Computed values

Crystal & Symmetry & Case & Theory & Remark & Volume [Å³/atom] \\
\hline
Hg3 S1 Se2 & P3m1 & [11$\bar{2}$0] axis strained uniaxially by -2.4% & PBE0 & - & 28.0 \\
Cu2CdSiSSe3 & Cm & -0.8% uniaxial strain along [100] & r2SCAN & - & 21.5 \\
Al2 Ga3 N4 Sb1 & R3m & - & PET-OMAD-S (machine-learned potential) & - & 13.7 \\
barium calcium iodide (BaCa$_2$I$_6$) & R$\bar{3}$m & - & rVV10 & - & 43.3 \\
ordered Ga$_{0.25}$Al$_{0.75}$N & R3m & 8 GPa & PET-OMAD-S (machine-learned potential) & - & 10.3 \\
Ba3La & I4/mmm & - & LDA & - & 45.0 \\
rubidium silver chloride (RbAg$_2$Cl$_3$) & Immm & - & PBEsol & - & 25.8 \\
vanadium tantalum germanide (VTaGe$_4$) & C2/m & 5 GPa & PBEsol & - & 14.7 \\
intermetallic TiV$_3$Ru$_4$ & P4/mmm & - & r2SCAN & - & 13.6 \\
Al3 Hf2 Ir3 Mg3 Ti1 & Imm2 & (001)-plane biaxial strain: -0.75% & r2SCAN & - & 15.8 \\
Ba2AuAs & Fm-3m & - & BEEF-vdW & - & 32.9 \\
strontium iridium tin silicide (Sr$_2$Ir$_2$SnSi) & P4mm & - & HSE06 & doubtful: it relaxed to a cell whose proportions differ from the given one's by over 8% & 25.4 \\
magnesium titanium oxide (Mg$_6$TiO$_8$) & Fm$\bar{3}$m & [001] axis strained uniaxially by -1.5% & r²SCAN+rVV10 & - & 9.8 \\
intermetallic HfAuAl & F$\bar{4}$3m & (001)-plane biaxial strain: +1% & SCAN & - & 20.1 \\
intermetallic Mg$_2$Pd$_3$Zn & P4/mmm & - & PBEsol & - & 14.9 \\
HgPbF6 & R-3 & - & HSE06 & doubtful: it relaxed to a cell whose proportions differ from the given one's by over 8% & 18.3 \\
As1 Te1 & I4/mmm & - & PET-OMat-S (machine-learned potential) & - & 27.8 \\
trigonal K₂ThBr₆ & P3̄1m & - & PET-OMat-S+D3(BJ) (machine-learned potential) & - & 39.4 \\
ordered Sn$_{0.5}$Ge$_{0.5}$ & P3m1 & - & HSE06 & - & 29.0 \\
intermetallic Nb$_2$VMo & P4/mmm & - & r2SCAN & - & 16.2 \\
barium nitride (BaN$_6$) & Fddd & - & r2SCAN & - & 17.2 \\
Ba2Ca2O2SeTe & P3m1 & - & PBEsol & - & 28.2 \\
Hg3 Se2 Te1 & P3m1 & - & r2SCAN & - & 31.5 \\
Ge1 P4 Pb2 Sn1 & I$\bar{4}$ & - & PBEsol & - & 24.5 \\
ordered K$_{0.5}$Na$_{0.5}$CdBi & P4mm, no. 99 & - & PBEsol & - & 30.9 \\
intermetallic Sc$_3$RhNi$_2$ & P4/mmm & - & rev-vdW-DF2 & - & 15.9 \\
manganese zinc carbide (Mn$_3$ZnC) & Pm$\bar{3}$m & (110)-plane biaxial strain: +2.4% & PBEsol & - & 11.2 \\
Al1 As1 In4 Sb4 & Imm2 & - & r²SCAN+SOC & - & 32.5 \\
molybdenum titanium vanadium carbide (Mo$_3$TiV$_2$C$_6$) & P3m1 & - & PBEsol & - & 9.6 \\
intermetallic Ba$_2$SrNa & Pmmm & - & TM & - & 53.5 \\
scandium carbide (Sc$_2$C) & P6$_3$mc & - & PBEsol & - & 17.4 \\
Bi1 F1 Te1 & P6$_3$mc & - & PBEsol & - & 26.7 \\